Calculated properties

Q: What does DFT (PBE) give for a neutral Si vacancy in tetragonal WSi2 (I4/mmm) (27-atom cell)?
A: The density of electronic states g(E) within roughly 0.4 eV on either side of the Fermi level is 0.336 states/eV per atom.

Task: estimate the DFT (PBEsol) result for the neutral point defect Si_Au in CoAuSi₄ (No. 12) (-0.8% biaxial strain in the (101̄0) plane of the ordered structure, 24-atom supercell).
Answer: density of electronic states g(E) within roughly 0.4 eV on either side of the Fermi level 0.331 states/eV per atom

Q: What does DFT (PBEsol) give for Hg₂Zn₃S₄Se (No. 44) (remark: without LO-TO splitting)?
A: The ω_max(Γ) is 305 1/cm.

Task: estimate the PBE+D3(BJ) result for a (112̄0)-oriented surface of CdZnS₂ (No. 160) (t_film = 4.0 Å).
Answer: electron affinity χ 3.54 eV

Q: What does DFT (PBE) give for HfZrSi₂O₈ (No. 119)?
A: The volume per atom is 11.1 Å³/atom.

Task: estimate the rev-vdW-DF2 result for a sheet of Hf3ZrSe6S2.
Answer: directional harmonic mean hole mass ⟨1/mh*⟩⁻¹ 0.188 m_e and enthalpy of mixing from the two-dimensional end members Hf₃ZrS₈ and Hf₃ZrSe₈ of the same structure type -2.815 meV atom⁻¹

Task: estimate the rev-vdW-DF2 result for CrOCl (No. 59).
Answer: largest atomic spin magnetic moment 2.832 μ_B

Q: What does PET-OMat-S (machine-learned potential) give for a (110)-oriented surface of tetragonal LaC₂ (No. 139) (t_film = 14.0 Å)?
A: The surface energy is 0.50 J m⁻².